Calculated properties

We ran r2SCAN on AcInN$_{2}$ (Pnma, #62) and found that its ΔH$_{f}$ is -0.7 eV/atom.
When Sr$_{23}$LaBiTe$_{7}$O$_{48}$ (P$\bar{1}$, #2) is calculated with r2SCANh, the ΔH$_{f}$ is -2.5 eV/atom.
When NaTiS4 (C2/c) is calculated with r2SCAN+rVV10, the ΔH$_{f}$ is -1.0 eV/atom.
We ran r2SCAN on La$_{2}$Tl (P6$_{3}$/mmc, #194) (without spin polarization) and found that its ΔH$_{f}$ is -0.4 eV/atom.